We ran r2SCAN+rVV10 on MgAlAsSe in Pmn2<sub>1</sub> and found that its volume is 24.3 Å³/atom.